DFT results

| compound | symmetry | case | method | result |
|---|---|---|---|---|
| Sr4SbBiO | I4mm | at the lattice parameters of Ba4SbBiO | HSE06 | lowest zone-center optical phonon frequency (negative if imaginary) 42.17 cm^-1 |
| SnSiC | P-3m1 | +3% [1-100] uniaxial strain | PBEsol | lowest zone-center optical phonon frequency (negative if imaginary) 71.89 cm^-1 |
| IrPt2Al2 | P-3m1 | at 20 GPa | PET-OMAD-S (machine-learned potential) | lowest zone-center optical phonon frequency (negative if imaginary) 144.8 cm^-1 |
| In6GaAlSb8 | R3m | - | PBEsol | lowest zone-center optical phonon frequency (negative if imaginary) 18.55 cm^-1; average κ_L at room temperature 8.145 W/(m K); lattice contribution to the thermal conductivity normal to the c axis at room temperature 8.673 W/(m K); lattice contribution to the c-axis thermal conductivity at room temperature 7.090 W/(m K); directionally averaged lattice thermal conductivity at room temperature without isotope scattering 8.189 W/(m K) |
| MgBeZn2O4 | I-42m | - | PBEsol | lowest zone-center optical phonon frequency (negative if imaginary) 163.8 cm^-1; average high-frequency dielectric constant 3.822; directionally averaged long-wavelength refractive index 1.955; birefringence (n_e − n_o) 0.003 |
| wolframite-type ScNbO4 | P2/c | -1% uniaxial strain along [001] | PBEsol | lowest zone-center optical phonon frequency (negative if imaginary) 137.2 cm^-1; average high-frequency dielectric constant 5.464; directionally averaged long-wavelength refractive index 2.338 |
| TaNiGa | F-43m | - | PET-OMat-S (machine-learned potential) | lowest zone-center optical phonon frequency (negative if imaginary) 197.1 cm^-1 |
| Ca2GaIO6 | R3 | - | PBEsol | lowest zone-center optical phonon frequency (negative if imaginary) 92.29 cm^-1; average high-frequency dielectric constant 4.044; directionally averaged long-wavelength refractive index 2.011; birefringence (n_e − n_o) -0.115 |
| V9Ti2Re | Cmmm | +2% biaxial strain in the (010) plane | PBEsol | lowest zone-center optical phonon frequency (negative if imaginary) 132.8 cm^-1 |
| Si3CSn2 | Imm2 | +1.5% biaxial strain in the (100) plane | PBEsol | lowest zone-center optical phonon frequency (negative if imaginary) 60.51 cm^-1 |
| VAg3 | Pm-3m | on the lattice of VPd3 | PBEsol | lowest zone-center optical phonon frequency (negative if imaginary) 158.2 cm^-1 |
| chalcopyrite CuInSe2 | I-42d | +2.4% biaxial strain in the (110) plane | N12 | lowest zone-center optical phonon frequency (negative if imaginary) 62.65 cm^-1 |
| GaAl3P3Sb | Cm | -2% uniaxial strain along [010] | HISS | lowest zone-center optical phonon frequency (negative if imaginary) 70.34 cm^-1 |
| ZnAu2Sn | Fm-3m | - | PBEsol | lowest zone-center optical phonon frequency (negative if imaginary) 63.46 cm^-1 |
| CsNiH | Cmcm | - | HSE06 | lowest zone-center optical phonon frequency (negative if imaginary) 33.41 cm^-1 |
| Ba2OTe | P4/nmm | - | PBEsol | lowest zone-center optical phonon frequency (negative if imaginary) 34.90 cm^-1 |
| Sn5Si7 | Cm | at 3 GPa | PBEsol | lowest zone-center optical phonon frequency (negative if imaginary) -36.22 cm^-1 |
| ZnPd2Cu | Fm-3m | +1.6% (110) biaxial strain, out-of-plane dimension fixed | HSE03 | lowest zone-center optical phonon frequency (negative if imaginary) 138.5 cm^-1 |
| LiSrZnF6 | P312 | -0.75% (0001) biaxial strain | PBEsol | lowest zone-center optical phonon frequency (negative if imaginary) 82.35 cm^-1 |
| Bi4Sb2Se3 | P-3m1 | - | LDA | lowest zone-center optical phonon frequency (negative if imaginary) -28.80 cm^-1 |
| NiAu2CuSn2 | Immm | at 16 GPa | r²SCAN | lowest zone-center optical phonon frequency (negative if imaginary) 60.42 cm^-1 |
| Zn3SeTe2 | P6_3mc | - | PET-MAD-S 1.6 (machine-learned potential) | lowest zone-center optical phonon frequency (negative if imaginary) 27.70 cm^-1; average κ_L at room temperature 11.07 W/(m K); lattice contribution to the thermal conductivity normal to the c axis at room temperature 11.76 W/(m K); lattice contribution to the c-axis thermal conductivity at room temperature 9.695 W/(m K); directionally averaged lattice thermal conductivity at room temperature without isotope scattering 11.54 W/(m K) |
| Ba2Sr3Pd | Immm | - | HSE06 | lowest zone-center optical phonon frequency (negative if imaginary) 30.63 cm^-1 |
| CuHg2GaSe4 | I-4 | strained +1.5% in shear between [110] and [001] | SevenNet-0 (machine-learned potential) | lowest zone-center optical phonon frequency (negative if imaginary) 29.24 cm^-1 |